CaLa$_{2}$CSn (P2/m, no. 10), substitutional Si on the Sn site (SiSn), 1/6 substitution by r2SCAN+SOC => density of states within about 0.4 eV of the Fermi level 0.288 states/eV per atom
NiCu$_{3}$RuCoW$_{2}$ (C2/m, no. 12) by GAM => density of states within about 0.4 eV of the Fermi level 0.949 states/eV per atom, spin polarisation near the Fermi level 11.19 %, largest spin moment on one atom 1.551 μB
Cu$_{4}$Au (C2/m, no. 12), neutral antisite Au on the Cu sublattice (AuCu), 30-site supercell by DFT (r2SCAN) => density of states within about 0.4 eV of the Fermi level 0.273 states/eV per atom
Pt$_{3}$ZrMg$_{2}$ (P$\bar{3}$m1, no. 164) by OFR2 => density of states within about 0.4 eV of the Fermi level 0.484 states/eV per atom
Ga$_{3}$Ca$_{5}$ (Fmmm, no. 69), neutral antisite Ca on the Ga sublattice (CaGa) (site 2 of 3), 32-site supercell by DFT (r2SCAN) (remark: doubtful: the average over energy may be far from the value at the Fermi level itself, and can even change the other way) => density of states within about 0.4 eV of the Fermi level 0.721 states/eV per atom
Ga (110) surface (Cmcm, no. 63), 10.5-Å-thick slab by SOGGA => density of states within about 0.4 eV of the Fermi level 0.406 states/eV per atom
Ba$_{2}$F$_{5}$ (Ibam, no. 72) by mBEEF => density of states within about 0.4 eV of the Fermi level 1.039 states/eV per atom
Ta4FeCu (P4/mcc) by DFT (PBEsol) => density of states within about 0.4 eV of the Fermi level 1.094 states/eV per atom